Computed values

According to ωB97M-V//ωB97X-D3(BJ), gaseous TiHCl3 (name: trichlorohydridotitanium) has a Cl 3p share of the orbital emptied by vertical ionization of 100 % and a root-mean-square radius of the orbital emptied by vertical ionization of 2.4 Å.
At the r2SCAN+rVV10 level, V-substituted HfO₂ in the antipolar orthorhombic Pbca structure with 12.5% dopant and 3.12% compensating vacancies, both on the cation sublattice (σ = 0, single SQS configuration, Hf₂₇V₄O₆₄) (remark: not checked against measurements) shows a calculated band gap (counting any defect levels) of 1.84 eV.
At the r²SCAN level, an N atom (bonded to 5 Ta at 2.03 to 2.15 Å; 4.3 Å into the electrode from the electrode's outer plane) in a stack of metal-insulator-metal stack (monoclinic HfO₂(001), TaN(001) electrodes) (remark: one small model of the interface; the stack has a lower, rebuilt form) shows a Bader charge of N (ground state) of -1.68 e.
At the harmonic transition-state theory on optB88-vdW//rev-vdW-DF2 level, C6* (chain) → 2 CCC* on Si-terminated Mo₃Si(110) (chain-C6: a chain of bare carbon atoms) (remark: the same calculation in rev-vdW-DF2 missed its lab check on barriers; a much lower path may exist) shows a log10 of the forward rate constant in s⁻¹ (200 °C) of -7.8, a log10 of the forward rate constant in s⁻¹ (300 °C) of -3.9, a log10 of the forward rate constant in s⁻¹ (400 °C) of -1.2 and a log10 of the backward rate constant in s⁻¹ (300 °C, per site at unit coverages) of 0.8.
According to r²SCAN, Sn at the fcc Ir Σ5 (210)[001] symmetric tilt GB (one impurity atom per 0.83 nm²) (remark: this method missed its lab check) has a segregation energy from a substitutional site in bulk Ir (negative if bound) (most stable site) of -1.01 eV.
At the B2GP-PLYP-D3(BJ)//ωB97X-D3(BJ) level, the gas-phase dissociative ionization e⁻ + YH2 → YH + H⁺ + 2 e⁻ (remark: not checked against measurements) shows a thermochemical threshold energy at 0 K of 16.09 eV.
According to optB86b-vdW on r2SCAN geometries, Al diffusion by exchange with a vacancy in cubic ZrN [Fm-3m] (N-substitutional, in a pair with V_N, rich limits at Δμ_i = 0 or zero vacancy formation energy, whichever is reached first, without other compounds) (remark: the same calculation in r2SCAN missed its lab check; diffusion in real samples may be far faster) has an activation energy of diffusion with equilibrium vacancies (Zr-rich) of 2.32 eV and an activation energy of diffusion with equilibrium vacancies (N-rich) of 5.14 eV.
According to rev-vdW-DF2, the surface reaction CH₃* → CH₂* + H* on the Si-terminated PtSi(011) surface (axes b < a < c) (remark: this method missed its lab check) has an activation barrier from the adsorbed reactant of 1.88 eV.
According to B2GP-PLYP-D3(BJ)//ωB97X-D3(BJ), the gas-phase dissociation CH2ClI → CHClI + H (remark: not checked against measurements) has a bond dissociation energy at 0 K of 4.00 eV.
According to r2SCAN+rVV10//rev-vdW-DF2, the (CH₃)₃CN adsorbate on Mo(111) (remark: the same calculation in rev-vdW-DF2 missed its lab check) has a formation energy (against CH4(g), NH3(g) and H2(g)) of 1.61 eV.
At the ωB97M-V//ωB97X-D3(BJ) level, the gas-phase dissociative electron attachment e⁻ + RhCp(C2Me2)(CO) → Rh(C2Me2)(CO) + Cp⁻ (C2Me2: 2-butyne) (remark: not checked against measurements) shows a thermochemical threshold energy at 0 K of 1.58 eV.
At the optB88-vdW//rev-vdW-DF2 level, the reaction ScCp2Cl* + H* → ScCpCl* + CpH* on Al/Sc-terminated Al3Sc(111) (remark: this method puts whole depositions too far uphill) shows a reaction energy (each species adsorbed separately) of 0.19 eV.
At the DD-PBE0 level, a-In-Ga-Zn-O (In:Ga:Zn = 2:2:1) containing an H_i defect (site-averaged) (remark: a learned potential made the glass; not checked against measurements) shows a transition level below conduction band (+1/-1, counting only the hydride at -1) of -0.54 eV.
According to r2SCAN+rVV10, the band of the Si-H stretch of SiH bonded to Si (one mode per cell) at the reacting site after the step SiH2Cl* → SiH* + HCl(g) (at two bonded surface atoms (Si-SiH2Cl and Si-H)) on H-terminated Si(110) (apart from the reaction site) (lateral cell size 1.3 nm²) (remark: not checked against measurements; this method's intensities are noisy on Si and Ge, and weak ones by twofold or more; the product may have lower forms) has an infrared intensity (per cell, field normal to the surface) of 9.3 km/mol.
At the CCSD(T) with measured sublimation enthalpies level, the reaction Ru(Me-amd)2(CO)2(g) → Ru(s) + 2 C2H4(g) + 4 HCN(g) + 2 CO(g) + 3 H2(g) (Me-amd: N,N'-dimethylacetamidinate) shows a reaction enthalpy at 298 K of 6.92 eV.
According to r2SCAN+rVV10//rev-vdW-DF2, orthorhombic Ti₇Cl₁₆ [Pnnm] (remark: not checked against measurements; open d shells are described poorly without a U; a lower electronic state may exist) has a formation energy of -1.94 eV per atom.
According to r2SCAN-D4//PBE0-D3(BJ), the gas-phase reaction AlH(CH3)F → AlF + CH4 (remark: not checked against measurements) has a reaction enthalpy at 298 K of 68.4 kJ/mol.
According to RPBE on rescaled r2SCAN geometries, a free-standing (110) nanofilm (thickness 0.91 nm) of tetragonal MoSi₂ [I4/mmm] (4 ML thick) (remark: not checked against measurements) has an excess energy over the bulk crystal (0 K) of 0.377 eV/atom and an excess energy per nominal surface area (0 K) of 2.01 J/m².
At the PBE0-D3(BJ)/SMD//B3LYP-D4 level, the Si-O bond-breaking step in PSG wet etching by aqueous OH⁻ (cluster model Si(OH)₃-OPO(OH)₂) (1 M etchant, 3 more waters treated explicitly, associative channel) (remark: this method missed its lab check) shows a Gibbs energy barrier at 25 °C (largest rise from the reactants or any minimum reached first) of 49.7 kJ/mol and a log10 of the Eyring rate per bond in s⁻¹ (25 °C, 1 mol/L of etchant) of 4.1.
According to rev-vdW-DF2//r2SCAN+rVV10, the reaction PH3(g) → PH2* + H* (dissociative adsorption; PH2 goes to the Ga atom and H to the P atom) at two bonded surface atoms (bare Ga and bare P) on adsorbate-free In₀.₅Ga₀.₅P(110) (1.36 nm² slab cell) (remark: r2SCAN+rVV10 missed its lab check on barriers; one random arrangement of the alloy) has an activation barrier (from the adsorbed state) of 1.15 eV, a transition-state energy (relative to the separated reactants) of 0.48 eV and a reverse barrier of 1.17 eV.
At the r²SCAN level, an O atom (bonded to 4 Zn at 1.91 to 2.18 Å) in a-InGaZnO (In:Ga:Zn = 1:1:4) (defect-free quenched configuration #4) (remark: such values missed their lab check; a learned potential made the glass; the sign means little, as η is near 1) shows a quadrupole coupling C_Q of ¹⁷O of -1.07 MHz and a field-gradient asymmetry η of 0.92.
At the r2SCAN on r2SCAN+rVV10 geometries level, a C atom (bonded to H and 2 O) of intact adsorbed HCOOH on (-111)-oriented monoclinic HfO₂ after surface hydroxylation (2.3 × 10¹⁴ terminal and 2.3 × 10¹⁴ bridging OH groups/cm²) (adsorbed at an areal density of 0.76/nm²) (remark: at best metastable, as a reacted form is lower; less sure, as electrons probably drifted into a level that the hole pulls down) shows a Bader charge of C (with the core hole, counting its charge) of 0.53 e and an adsorbate's gain of Bader electrons with the core hole (which overstates the charge transfer) of 0.36.
According to HSE06 + Boltzmann transport with a constant relaxation time, orthorhombic Ga₉Pd₂Lu₃ [Immm] (r²SCAN geometry, a < b < c setting) (remark: the same calculation in r2SCAN missed its lab check on Hall coefficients for a constant mean free path; a component's sign depends on the scattering that is assumed) has an ordinary weak-field Hall coefficient at 295 K (negative if electron-like) (field along a) of 7.69 ×10⁻¹⁰ m³/C, an ordinary weak-field Hall coefficient at 295 K (negative if electron-like) (field along b) of 6.08 ×10⁻¹⁰ m³/C, an ordinary weak-field Hall coefficient at 295 K (negative if electron-like) (field along c) of 1.30 ×10⁻¹⁰ m³/C and an ordinary weak-field Hall coefficient at 295 K (negative if electron-like) (averaged over directions) of 5.02 ×10⁻¹⁰ m³/C.
According to r2SCAN-D4/SMD//B3LYP-D4 with no outer waters and a literature proton hydration energy, [Ga(C₄H₅O₆)(H₂O)₅]²⁺ = [Ga(C₄H₄O₆)(H₂O)₄]⁺ + H₂O + H⁺ (aqueous) (ligand, in any protonation state: L-tartrate) (remark: the same calculation in ωB97M-V/SMD missed its lab check; the method's mean absolute error on like measurements is 4.0 log units) has a pKa at 25 °C of -4.8.
At the ωB97M-V/SMD//B3LYP-D4 level, the second intermediate in the aqueous cleavage of the Ge-Ge bond of GeH2(GeH3)-GeH3 (a cluster model of germanium) by NH3 (3 further explicit waters, etchant at 1 mol/L, direct path with no adduct; at this point: with the bond broken and a new group on the center) shows an intrinsic atomic orbital charge on the central Ge of 0.59 e and an intrinsic atomic orbital charge on the leaving Ge of -0.40 e.
According to r²SCAN, Al at the coincidence interface of Rh(111) with β-Si3N4(0001) (one solute atom per 1.56 nm², matched at 25:3 surface cells, rotated by 30°, Si3N4 strained by 2% and 2%) (remark: this method missed its lab check; an idealized interface, with no sites tried inside the Si3N4; the host has moments that may be an artifact) has a Rice-Wang change in the work of separation per solute atom (negative if embrittling) (solute on the Rh fracture surface) of 0.09 eV and a change in the work of separation per area (solute on the Rh fracture surface) of 0.01 J/m².
At the RPBE ΔSCF on r2SCAN+rVV10 geometries level, a surface Rh atom (bonded to 9 Rh, and to Cl of the adsorbate; level with the adsorbate-free surface's top heavy atom; one of 6 alike) beside reacted InCl3 (split into ClIn (on Rh) and 2 × Cl (on Rh)) on bare Rh(111) (coverage 1.01 per nm²) (remark: its lab check passed, but had no case like this; other products may be lower) shows a core-level Rh 3d5/2 binding energy (from the Fermi level, calibrated to one measured line) of 306.90 eV and a core-level Rh 3d5/2 binding-energy shift (relative to the substrate's own line) of -0.32 eV.
At the PBE0-D3(BJ)//ωB97X-D3(BJ) level, gaseous AlCl(NH2)2 (name: diamidochloroaluminium) (remark: not checked against measurements) shows an adiabatic ionization energy of 9.25 eV.
At the LAK on r2SCAN geometries level, an O atom (bonded to 2 Ga and 1 Zn; to 1 In, 2 Ga and 1 Zn without the defect; 2.76 Å from the defect) at interstitial H (charge -1; as a hydroxyl; nearest metals Ga at 2.4 Å, In at 2.6 Å, Zn at 2.9 Å, Ga at 3.1 Å and Ga at 3.3 Å) in a-InGaZnO (In:Ga:Zn = 1:1:2) (remark: such values missed their lab check; a learned potential made the glass; metals trap two of the electrons, and in HSE06 such forms are almost never as stable as charge +1; includes a lasting rearrangement of the glass) shows a quadrupole coupling C_Q of ¹⁷O of 4.14 MHz.
According to ωB97M-V//PBE0-D3(BJ), the gas-phase reaction HfCl4(OH2) → HfCl4 + H2O (remark: not checked against measurements) has a bond dissociation enthalpy at 298 K of 64.0 kJ/mol, a Gibbs energy of reaction at 298 K and 1 bar of 28 kJ/mol, a Gibbs energy of reaction at 500 K and 1 bar of 3 kJ/mol and a Gibbs energy of reaction at 700 K and 1 bar of -20 kJ/mol.
At the r²SCAN level, Auᵢ diffusion in 4H-SiC [P6₃mc] (path: the lowest for long-range travel within one plane, charge +1) (remark: a rival form or path lies close; not checked against measurements) shows a migration volume (positive if pressure raises the barrier) of 2.6 Å³, a slope of the migration barrier with tensile biaxial strain in the (001) plane of -144 meV/%, a slope of the migration barrier with tensile strain under uniaxial stress along [100] (minimum over orientations) of -113 meV/% and a slope of the migration barrier with tensile strain under uniaxial stress along [100] (maximum over orientations) of 40 meV/%.
At the rev-vdW-DF2 level, Ti(HN(CH3)2)(N(CH3)2)2CpN adsorbed on N/Ti-terminated TiN(100) shows a shortest bond from adsorbate Ti to surface Ti of 3.30 Å, a shortest bond from adsorbate N to surface Ti of 1.83 Å, a longest Ti-N bond length within the adsorbate of 2.26 Å, a longest C-N bond length within the adsorbate of 1.48 Å, a longest C-C bond length within the adsorbate of 1.44 Å and a Ti-C bond length within the adsorbate of 2.58 Å.